compound & symmetry & system & method & remark & result \\
\hline
VCoSi & #216 & -3% (001) biaxial strain & DFT (r2SCAN) & - & m$_{e}$* 0.26 m_e \\
SnAl & #194 & - & DFT (PBEsol) & - & calculated bandgap 0.00 eV \\
BaF$_{2}$ & #62 & lattice fixed to that of PbF$_{2}$ & DFT-LDA & doubtful & hole effective mass (harmonic mean over directions) 1.971 m_e \\
KBe$_{2}$BO$_{3}$F$_{2}$ & #155 & pressure: 5 GPa & HSE06@PBE & - & calculated smallest valence-to-conduction band gap at the same k-point 9.392 eV \\